First-principles data

| formula | symmetry | case | method | remark | result |
|---|---|---|---|---|---|
| beta-Si3N4 | P63/m | Se on N's site, on the N site with 3 Si neighbours at a mean 1.74 Å, net spin 1 μB at charge -2 and 0 μB at charge -3 | HSE06 | it has rearranged away from the named sites; one charge is never the lowest (negative U); such energies were too low in their lab check | photon energy of vertical emission on electron capture at charge -2, if radiative 0.30 eV; vertical photoionisation energy for electron release from charge state -3 2.71 eV; vertical transition energy for radiative hole capture, initial charge state -3 3.06 eV; vertical optical ionization energy, hole to the valence band, initial charge state -2 5.47 eV |
| monoclinic HfO2 | P21/c | Ag on Hf's site, net spin 0 μB at charge +1 and 1 μB at charge 0 | HSE06 | one charge is never the lowest (negative U); such energies were too low in their lab check | photon energy of vertical emission on electron capture at charge +1, if radiative 2.68 eV |
| diamond cubic Si | Fd-3m | Bi on Si's site next to a vacancy of Si, net spin 2 μB at charge +1 and 1 μB at charge 0 | HSE06 | the spin is unsure; may be a broken-symmetry spin state; such energies were too low in their lab check | photon energy of vertical emission on electron capture at charge +1, if radiative 0.86 eV; vertical photoionisation energy for electron release from charge state 0 1.03 eV; vertical transition energy for radiative hole capture, initial charge state 0 0.11 eV; vertical optical ionization energy, hole to the valence band, initial charge state +1 0.28 eV |
| alpha-quartz silica | P3$_2$21, trigonal | interstitial Si, net spin 0 μB at charge +2 and 1 μB at charge +1, in a metastable form at charge +1 | DD-r2SCAN | such values missed their lab check | photon energy of vertical emission on electron capture at charge +2, if radiative 2.00 eV; vertical photoionisation energy for electron release from charge state +1 5.55 eV; vertical transition energy for radiative hole capture, initial charge state +1 5.03 eV; vertical optical ionization energy, hole to the valence band, initial charge state +2 8.58 eV |
| 4H-silicon carbide | P6$_3$mc, hexagonal | defect pair of a Mg atom occupying a Si lattice site and a vacancy on the C sublattice, on the hexagonal site of Si and the quasi-cubic site of C, net spin 1 μB at charge +1 and 0 μB at charge 0 | DD-r2SCAN | such values missed their lab check | photon energy of vertical emission on electron capture at charge +1, if radiative 2.55 eV; vertical photoionisation energy for electron release from charge state 0 3.36 eV; vertical transition energy for radiative hole capture, initial charge state 0 0.14 eV; vertical optical ionization energy, hole to the valence band, initial charge state +1 0.95 eV |